DFT results

crystal	space group	system	method	remark	electron affinity [eV]
K6 O2 Se1 (112̄0)	No. 162	10.3-Å-thick slab	HISS+SOC	-	0.9
iridium bismuth telluride (IrBiTe)	No. 198	(001) facet, 9.8-Å-thick slab	HSE12	-	4.4
InGaP2	Cm	(010) surface, 10.0 Å film	r2SCAN meta-GGA	-	4.1
BaSrTe2	R3m	(11-20) surface, 7.0 Å film	DFT (PBEsol)	-	2.3
BiSb2GaSe6	-	neutral Sb vacancy (5-fold site) in a sheet, 20-atom cell	GAM	doubtful	5.1
MgHfAs2	R-3m	(10-10) surface, 5.5 Å film	DFT-LDA	-	4.2
potassium zinc fluoride (K₂ZnF₄)	No. 139	(100) facet, 10.2-Å-thick slab	DFT (PBEsol)	-	1.6
B1 Mg3 N3 (110)	No. 123	8.7-Å-thick slab	r2SCAN meta-GGA	-	2.9
barium magnesium yttrium oxide (BaMgY₂O₅)	No. 71	(100) facet, 3.8-Å-thick slab	vdW-DF-cx	-	1.1
molybdenum oxide (MoO₂)	No. 225	(311) facet, 8.9-Å-thick slab	r2SCAN meta-GGA	-	4.1
H1 Mg1 N1 (110)	No. 40	3.5-Å-thick slab	mBEEF	-	2.4
lithium strontium arsenide (Li₄SrAs₂)	No. 166	(112̄0) facet, 6.6-Å-thick slab	DFT-LDA	-	3.5
francium cadmium iodide (FrCdI₃)	No. 12	(001) facet, 18.2-Å-thick slab	DFT (PBEsol)	-	3.0
HCdOF	-	(010) film, about 11 Å thick (on the ordered crystal's own axes)	DFT (PBEsol)	-	4.8
vanadium oxide (VO₂)	No. 2	(100) facet, 4.6-Å-thick slab	DFT (PBEsol)	-	4.6
Cl1 H2 O2 Yb1 (010)	No. 11	3.5-Å-thick slab	SOGGA	4f levels left out	2.0
MgPbF6	R-3	(11-20) surface, 8.0 Å film	r2SCAN meta-GGA	-	6.4
lithium titanium nitride (Li₂TiN₂)	No. 164	(112̄0) facet, 7.6-Å-thick slab	DFT (PBEsol)	-	2.8
intermetallic LaNiBi (110)	No. 216	11.7-Å-thick slab	r2SCAN+rVV10	-	3.3
Pb6S2SeTe3	C2/m	(010) surface, 6.6 Å film	HISS	-	4.4
Ca4BiTe2I	I4/mmm	(100) surface, 12.7 Å film	HSE06 hybrid DFT	-	2.5
K4MgCdSn2	P-6m2	(11-20) surface, 10.4 Å film	HSE06 hybrid DFT	-	2.5
CoRe2O8	P-3m1	sheet, 1 layer	HSE06 hybrid DFT	doubtful	4.7
Cu2 Ge1 Hg1 S3 Te1 (010)	No. 8	4.0-Å-thick slab	r2SCAN meta-GGA	-	4.3
Ca3N2	R-3c	(10-10) surface, 7.1 Å film	SCAN	-	2.0
strontium silver selenide (SrAg₅Se₄)	No. 71	(100) facet, 8.4-Å-thick slab	r2SCAN meta-GGA	-	4.2
gadolinium thallium selenide (GdTlSe₂)	No. 166	(112̄0) facet, 4.1-Å-thick slab	DFT (PBEsol)	-	3.8
Ge3 Ni2 O8 (110)	No. 12	9.8-Å-thick slab	DFT (PBEsol)	-	5.7
Cs2UBr6	Fm-3m	(111) surface, 19.1 Å film	MGGAC	-	4.3
zirconium platinum sulfide (ZrPt₂S₆)	No. 12	2D sheet, 2-layer slab	DFT-LDA	doubtful: the cells may differ in a second way, such as a distortion that only some of them made, so their differences needn't come from the stated change	5.2
La2 O1 S2 (010)	No. 36	7.6-Å-thick slab	DFT (PBEsol)	-	2.8
In3PAs2	Imm2	(100) surface, 8.5 Å film	LAK	-	3.8